crystal; symmetry; system; theory; average volume per atom [Å³/atom]
niobium phosphide; I41md; -1% uniaxial strain along [110]; PBEsol; 15.5